Simulation summary

Compound & Functional & Lowest optical-branch frequency at the BZ center (negative for an imaginary mode) [cm-1] \\
\hline
hcp iridium & GFN1-xTB (tight binding) & 61.46 \\